Simulation summary

We ran r2SCAN meta-GGA on AlFeGa in Pmmm and found that its bulk modulus is 110 GPa.
We ran r2SCAN with independent particles and HSE06's gap, where absorption reaches 1 per μm on Ca2MoO6Ta in P21/c (remark: by direct transitions alone, 0.61 eV above the indirect gap) and found that its photon energy at which absorption reaches 1 per μm is 2.78 eV.